Simulation summary

GaAl3O6 [R32] / MACE-MPA-0 (machine-learned potential) / energy relative to the R3 ordering 7.848 meV per atom
ordered In0.5Ga1.5O3 [R-3], R-3 ordering, 50% unlike pairs / rSCAN (remark: doubtful: it includes the strain energy of another functional's geometry) / energy relative to the R3 ordering 10.11 meV per atom